| formula | space group | theory | result |
|---|---|---|---|
| LaAu5Ga2 | Immm | r2SCAN | interband ε$_2$ at 0.5 eV 72; interband ε$_2$ at 0.75 eV 61; interband ε$_2$ at 1 eV 49; interband ε$_2$ at 1.25 eV 33; interband ε$_2$ at 1.5 eV 26; interband ε$_2$ at 2 eV 16 |
| tungsten difluoride dioxide (WO$_2$F$_2$) | Pmc2$_1$ | r2SCAN+rVV10 | nearest-neighbour W–O distance 1.75 Å; nearest-neighbour W–F distance 1.85 Å |
| LaNi$_2$B$_2$ | C2/c | r2SCAN | shear modulus G 52.5 GPa; Young's modulus of elasticity 141 GPa; Poisson coefficient 0.35; mass per unit volume 7.03 g/cm3; inverse volume compressibility 152 GPa; A^U 1.1 |
| CoPt12Zn3 | P4/mmm | r2SCAN | net magnetization 0.00 μB per atom |
| K3SrCe2S6 | C2/m | r2SCAN+rVV10 | average volume per atom 27.7 Å^3/atom |
| ThU3S4 | Cmmm | r2SCAN | N(E$_F$) with SOC 0.57 per eV per atom |
| C$_{18}$H$_{20}$Cd$_2$N$_{10}$O$_{12}$ | P$\bar{1}$ | r2SCAN+rVV10 | calculated minimum vertical gap between the valence and conduction bands 2.94 eV |
| C10H14Cl2N10O | P2/c | HSE06 | calculated minimum vertical gap between the valence and conduction bands 4.45 eV; calculated energy gap including spin-orbit interaction 4.45 eV |
| Ag$_3$SnF$_8$ | C222 | r2SCAN | E$_f$ -1.81 eV per atom |
| Fe$_4$RhPd | F$\bar{4}$3m | r2SCAN | shear modulus G 80.0 GPa; Young's modulus of elasticity 210 GPa; Poisson coefficient 0.31; mass per unit volume 9.31 g/cm3; inverse volume compressibility 187 GPa; A^U 0.50 |
| NaLiTlF5 | C2/c | r2SCAN | E$_{hull}$ 44 meV/atom; atomisation energy per atom 3.67 eV per atom; mass per unit volume 4.76 g/cm3; formation energy with SOC -2.515 eV per atom |
| Ti4CuZnN2 | P-6m2 | r2SCAN | nearest-neighbour Ti–N distance 2.06 Å; nearest-neighbour Ti–Cu distance 2.72 Å; nearest-neighbour Ti–Zn distance 2.80 Å |